A carbon atom occupying an arsenic lattice site paired with a vacancy on the arsenic sublattice in cubic GaAs (charge +1, spin 1/2, about Cs symmetry, nucleus: As with 4 Ga at 2.44 to 2.47 Å, 2.44 Å from the atom with the most spin) was studied in DD-PBE0 on HSE06 geometries (remark: this charge is never the stable one; the isotropic part lacks core polarization), where its isotropic ⁷⁵As hyperfine coupling a equals 15.2 MHz and its axial ⁷⁵As hyperfine coupling b (A∥ = a + 2b) equals 14.0 MHz.